Computed values

formula & space group & case & theory & remark & result \\
\hline
CaCoNiAs₂ & I4̄m2, no. 119 & (100) surface plane, film thickness 6.0 Å & DFT-PBEsol & - & density of states within about 0.2 eV of the Fermi level 0.691 states/eV per atom \\
cubic columbium carbide & - & - & DFT-PBEsol & - & density of states within about 0.2 eV of the Fermi level 0.360 states/eV per atom; mean Fermi velocity 8.177 10⁵ m/s \\
1T-titanium(IV) selenide & - & 2D slab, number of layers: 4 & DFT-PBE & - & density of states within about 0.2 eV of the Fermi level 0.300 states/eV per atom \\
HfTiN₂ & P4/mmm, no. 123 & (110) surface plane, film thickness 8.8 Å & DFT (LDA) & - & density of states within about 0.2 eV of the Fermi level 0.455 states/eV per atom \\
TiPdSi2 & Pmc21 & (010) surface, 9.5 Å film & DFT-PBE & - & density of states within about 0.2 eV of the Fermi level 0.557 states/eV per atom \\
Hf₂Te₃S₃ & Pm, no. 6 & 2D slab, number of layers: 3 & r2SCAN+rVV10 & - & density of states within about 0.2 eV of the Fermi level 0.149 states/eV per atom \\
CaGa₂ & P6₃/mmc, no. 194 & (112̄0) surface plane, film thickness 4.5 Å & DFT-r2SCAN & doubtful & density of states within about 0.2 eV of the Fermi level 0.442 states/eV per atom \\
TiSSe & P3m1 & - & PBE+D3(BJ) & - & density of states within about 0.2 eV of the Fermi level 0.251 states/eV per atom; mean Fermi velocity 3.682 10⁵ m/s \\
Hf₂S (dihafnium sulfide) & P6₃/mmc, no. 194 & (101̄0) surface plane, film thickness 5.9 Å & DFT-PBE & - & density of states within about 0.2 eV of the Fermi level 1.228 states/eV per atom \\
Si2CGe & P63mc & (10-10) surface, 14.7 Å film & PBE+D3(BJ) & - & density of states within about 0.2 eV of the Fermi level 0.225 states/eV per atom \\
Sb (elemental antimony) & - & (0001)-cut slab, thickness ≈ 15 Å, As substituted for the outermost Sb & DFT-PBE & doubtful & density of states within about 0.2 eV of the Fermi level 0.114 states/eV per atom \\
FeB-type hafnium monosilicide & Pnma, no. 62 & - & rev-vdW-DF2 & - & density of states within about 0.2 eV of the Fermi level 0.201 states/eV per atom \\
TiCrC₂ & R3̄m, no. 166 & (101̄0) surface plane, film thickness 5.1 Å & DFT-r2SCAN & doubtful & density of states within about 0.2 eV of the Fermi level 0.643 states/eV per atom \\
MoGeSi & Fdd2, no. 43 & (010) surface plane, film thickness 11.0 Å & DFT-r2SCAN & - & density of states within about 0.2 eV of the Fermi level 0.558 states/eV per atom \\
Ru2PAs & Pmc21 & (010) surface, 6.5 Å film & DFT-PBEsol & - & density of states within about 0.2 eV of the Fermi level 0.582 states/eV per atom \\
Pd & Fm-3m & (111) surface, 11.4 Å film & DFT-PBEsol & - & density of states within about 0.2 eV of the Fermi level 2.336 states/eV per atom \\
Nb2C & P-3m1 & (11-20) surface, 7.8 Å film & DFT-PBEsol & - & density of states within about 0.2 eV of the Fermi level 0.622 states/eV per atom \\
Mn2Fe2Co & C2/m & - & RPBE & - & density of states within about 0.2 eV of the Fermi level 1.227 states/eV per atom; spin polarisation near the Fermi level 26.72 %; largest spin moment on one atom 2.281 μB \\
ZrGeSi & C2/c, no. 15 & (001) surface plane, film thickness 4.5 Å & DFT-PBEsol & - & density of states within about 0.2 eV of the Fermi level 0.683 states/eV per atom \\
VTaTe₄ & P2/m, no. 10 & 2D slab, 1L & DFT (LDA) & - & density of states within about 0.2 eV of the Fermi level 0.680 states/eV per atom; spin polarisation near the Fermi level -5.48 %; largest spin moment on one atom 0.899 μB \\
CuInTe₂ (copper indium ditelluride) & C2/m, no. 12 & (010) surface plane, film thickness 8.3 Å & DFT-PBE & - & density of states within about 0.2 eV of the Fermi level 0.527 states/eV per atom \\
Li₂Mg₄CoAu & R3̄m, no. 166 & (112̄0) surface plane, film thickness 6.8 Å & WC & - & density of states within about 0.2 eV of the Fermi level 0.618 states/eV per atom \\
TiW₄ & C2/m, no. 12 & (100) surface plane, film thickness 12.9 Å & DFT-PBE & - & density of states within about 0.2 eV of the Fermi level 0.708 states/eV per atom \\
TiPtSi2 & - & (010) film, about 9 Å thick (on the ordered crystal's own axes), with Ge for the outermost Si & DFT-r2SCAN & - & density of states within about 0.2 eV of the Fermi level 0.519 states/eV per atom \\
NiAl₃ (nickel trialuminide) & R3̄m, no. 166 & (112̄0) surface plane, film thickness 4.3 Å & DFT-PBE & - & density of states within about 0.2 eV of the Fermi level 0.660 states/eV per atom \\
PdAuSn₂ & P3̄m1, no. 164 & (101̄0) surface plane, film thickness 11.0 Å & DFT-PBE & doubtful: the k-mesh, or the interpolation on it, may be too coarse & density of states within about 0.2 eV of the Fermi level 0.523 states/eV per atom \\
Ge₅SiC₂ & P3m1, no. 156 & (112̄0) surface plane, film thickness 5.4 Å & DFT-PBE & - & density of states within about 0.2 eV of the Fermi level 0.432 states/eV per atom \\
NbW & Cmme, no. 67 & (010) surface plane, film thickness 6.9 Å & DFT-PBEsol & - & density of states within about 0.2 eV of the Fermi level 0.996 states/eV per atom \\
full-Heusler MnCo₂Si & - & (110) surface plane, film thickness 7.9 Å & DFT-PBEsol & - & density of states within about 0.2 eV of the Fermi level 0.699 states/eV per atom; spin polarisation near the Fermi level 18.51 %; largest spin moment on one atom 3.256 μB \\
NbCr₃C₄ & C2/m, no. 12 & (100) surface plane, film thickness 14.4 Å & DFT-PBE & - & density of states within about 0.2 eV of the Fermi level 0.686 states/eV per atom; spin polarisation near the Fermi level 37.68 %; largest spin moment on one atom 1.861 μB \\
Ni (nickel) & - & (0001)-cut slab, slab thickness of about 12 Å & DFT-PBEsol & - & density of states within about 0.2 eV of the Fermi level 2.008 states/eV per atom; spin polarisation near the Fermi level -83.06 %; largest spin moment on one atom 0.665 μB \\
FeB-type titanium monosilicide & - & (100) surface plane, film thickness 13.1 Å & DFT-PBE & - & density of states within about 0.2 eV of the Fermi level 0.556 states/eV per atom \\